First-principles data

bare (001) surface of monoclinic HfO2, surface Hf atom (bonded to 6 O, and to C of the adsorbate; 1.1 Å below the adsorbate-free surface's top heavy atom) beside reacted AlMe2(OiPr) (split into C4H10AlO (on Hf and O) and CH3 (on Hf)), surface coverage 0.95 nm⁻² / r²SCAN on r²SCAN+rVV10 geometries (remark: the surface is metastable, as it has a lower form; other products may be lower) / Bader charge on Hf in the ground state: 2.60 e / Bader charge on core-ionised Hf, counting the hole's positive charge: 2.70 e